Calculated properties

Within rev-vdW-DF2, RhCl(CO)2 adsorbed on Rh(100) (remark: some starts fell apart, so it may be short-lived) is found to have a nearest-neighbour distance from adsorbate Rh to surface Rh of 2.71 Å, a shortest adsorbate-to-substrate C–Rh bond distance of 1.92 Å, a shortest adsorbate-to-substrate Cl–Rh bond distance of 2.39 Å, a r_max(Rh–C), adsorbate-internal bonds of 2.08 Å, a C-O bond length of the adsorbed species of 1.18 Å and a Rh-Cl bond length of the adsorbed species of 2.41 Å.